Simulation summary

At the r2SCAN level, ordered Bi2Mo0.5W0.5O6 in Cm (remark: doubtful: the cell and its end members may not have kept one structure) shows an energy of mixing from Bi2WO6 and Bi2MoO6 in the C2/m structure of -0.252 meV/atom.